r2SCAN+rVV10 run on Cs2GeI2Cl4 (I4/mmm, No. 139) finished: mean Bader basin volume V_Bader of Cs = 37.4 Å³, mean Bader basin volume V_Bader of Ge = 10.7 Å³, mean Bader basin volume V_Bader of I = 44.2 Å³, mean Bader basin volume V_Bader of Cl = 30.5 Å³
r²SCAN run on La5Pd2Ga (I4/mcm, No. 140) finished: mean Bader basin volume V_Bader of La = 26.8 Å³, mean Bader basin volume V_Bader of Pd = 29.1 Å³, mean Bader basin volume V_Bader of Ga = 35.4 Å³
r²SCAN run on Sc(HPO4)(H2PO4)·H2O (P21/c) finished: mean Bader basin volume V_Bader of Sc = 8.4 Å³, mean Bader basin volume V_Bader of H = 1.9 Å³, mean Bader basin volume V_Bader of P = 2.8 Å³, mean Bader basin volume V_Bader of O = 16.8 Å³
r2SCAN+rVV10 run on ThReBr (P-3m1, No. 164) finished: mean Bader basin volume V_Bader of Th = 23.2 Å³, mean Bader basin volume V_Bader of Re = 23.6 Å³, mean Bader basin volume V_Bader of Br = 37.7 Å³
r2SCAN+rVV10 run on C7H8O5 (C2/c, No. 15) finished: mean Bader basin volume V_Bader of C = 7.1 Å³, mean Bader basin volume V_Bader of H = 5.6 Å³, mean Bader basin volume V_Bader of O = 15.5 Å³
r2SCAN+rVV10 run on C14H11NO (P-1, No. 2) finished: mean Bader basin volume V_Bader of C = 10.4 Å³, mean Bader basin volume V_Bader of H = 6.3 Å³, mean Bader basin volume V_Bader of O = 16.6 Å³, mean Bader basin volume V_Bader of N = 13.7 Å³
r2SCAN+U run on CuMn2(PO4)2 (P-1) finished: mean Bader basin volume V_Bader of Cu = 11.6 Å³, mean Bader basin volume V_Bader of Mn = 11.1 Å³, mean Bader basin volume V_Bader of P = 2.7 Å³, mean Bader basin volume V_Bader of O = 14.3 Å³
r²SCAN run on Ba2Zn4GaSn3 (P-4m2) finished: mean Bader basin volume V_Bader of Ba = 27.2 Å³, mean Bader basin volume V_Bader of Zn = 19.4 Å³, mean Bader basin volume V_Bader of Ga = 23.9 Å³, mean Bader basin volume V_Bader of Sn = 30.2 Å³
r²SCAN run on LuZn3P3 (P63/mmc) finished: mean Bader basin volume V_Bader of Lu = 14.2 Å³, mean Bader basin volume V_Bader of Zn = 14.2 Å³, mean Bader basin volume V_Bader of P = 25.2 Å³
r2SCAN+rVV10 run on In5GaCl8 (F-43m, No. 216) finished: mean Bader basin volume V_Bader of In = 33.0 Å³, mean Bader basin volume V_Bader of Ga = 11.0 Å³, mean Bader basin volume V_Bader of Cl = 35.4 Å³
r2SCAN+rVV10 run on IrTe2 (C2, No. 5) finished: mean Bader basin volume V_Bader of Ir = 20.1 Å³, mean Bader basin volume V_Bader of Te = 26.5 Å³
r2SCAN+U run on Ba2GaWO6 (R-3m) finished: mean Bader basin volume V_Bader of Ba = 21.9 Å³, mean Bader basin volume V_Bader of Ga = 7.1 Å³, mean Bader basin volume V_Bader of W = 9.4 Å³, mean Bader basin volume V_Bader of O = 12.8 Å³
r²SCAN run on LiBeBO3 (P-1, No. 2) finished: mean Bader basin volume V_Bader of Li = 3.0 Å³, mean Bader basin volume V_Bader of Be = 1.4 Å³, mean Bader basin volume V_Bader of B = 1.5 Å³, mean Bader basin volume V_Bader of O = 14.9 Å³
r²SCAN run on La2MgH8 (Immm, No. 71) finished: mean Bader basin volume V_Bader of La = 19.5 Å³, mean Bader basin volume V_Bader of Mg = 6.1 Å³, mean Bader basin volume V_Bader of H = 9.0 Å³
r²SCAN run on La8IrGa2 (C2/m, No. 12) finished: mean Bader basin volume V_Bader of La = 29.0 Å³, mean Bader basin volume V_Bader of Ir = 34.9 Å³, mean Bader basin volume V_Bader of Ga = 33.5 Å³
r²SCAN run on Li3CuO2 (Ibam, No. 72) finished: mean Bader basin volume V_Bader of Li = 2.9 Å³, mean Bader basin volume V_Bader of Cu = 14.4 Å³, mean Bader basin volume V_Bader of O = 15.8 Å³
r²SCAN run on YIrSb (Pnma) finished: mean Bader basin volume V_Bader of Y = 15.2 Å³, mean Bader basin volume V_Bader of Ir = 26.1 Å³, mean Bader basin volume V_Bader of Sb = 22.4 Å³
r²SCAN run on Sr8Pt2Au3 (Cmmm) finished: mean Bader basin volume V_Bader of Sr = 23.1 Å³, mean Bader basin volume V_Bader of Pt = 51.6 Å³, mean Bader basin volume V_Bader of Au = 44.2 Å³
r²SCAN run on ScNi5P2 (Immm, No. 71) finished: mean Bader basin volume V_Bader of Sc = 10.7 Å³, mean Bader basin volume V_Bader of Ni = 11.6 Å³, mean Bader basin volume V_Bader of P = 14.2 Å³
r²SCAN run on Cs3NaGe4 (Cmcm, No. 63) finished: mean Bader basin volume V_Bader of Cs = 41.3 Å³, mean Bader basin volume V_Bader of Na = 10.8 Å³, mean Bader basin volume V_Bader of Ge = 38.6 Å³
r2SCAN+rVV10 run on Y2AgTe (Cmcm, No. 63) finished: mean Bader basin volume V_Bader of Y = 17.6 Å³, mean Bader basin volume V_Bader of Ag = 33.1 Å³, mean Bader basin volume V_Bader of Te = 39.0 Å³
r2SCAN+rVV10 run on CsAgSnBr4 (P2_1/m, No. 11) finished: mean Bader basin volume V_Bader of Cs = 39.0 Å³, mean Bader basin volume V_Bader of Ag = 23.3 Å³, mean Bader basin volume V_Bader of Sn = 26.2 Å³, mean Bader basin volume V_Bader of Br = 37.0 Å³
r²SCAN run on Ti2Ta6W (P-3m1, No. 164) finished: mean Bader basin volume V_Bader of Ti = 11.7 Å³, mean Bader basin volume V_Bader of Ta = 19.0 Å³, mean Bader basin volume V_Bader of W = 20.4 Å³
r2SCAN+rVV10 run on Ba2RhCu (R3m) finished: mean Bader basin volume V_Bader of Ba = 45.2 Å³, mean Bader basin volume V_Bader of Rh = 28.0 Å³, mean Bader basin volume V_Bader of Cu = 19.7 Å³